At the DFT-r2SCAN level, YIn5 (space group Cmmm) shows a 4d-projected electron count per Y site in the occupied bands of 2.3, a band center ε_4d − E_F of occupied Y states of -2.30 eV, a 5s-projected electron count per In site in the occupied bands of 1.2, a band center ε_5s − E_F of occupied In states of -5.22 eV, a 5p-projected electron count per In site in the occupied bands of 1.9 and a band center ε_5p − E_F of occupied In states of -3.50 eV.

According to DFT-r2SCAN, RhTcLaSi2 (space group I-4m2) has a 4d-projected electron count per Rh site in the occupied bands of 8.4, a band center ε_4d − E_F of occupied Rh states of -3.09 eV, a 3p-projected electron count per Si site in the occupied bands of 2.7 and a band center ε_3p − E_F of occupied Si states of -3.36 eV.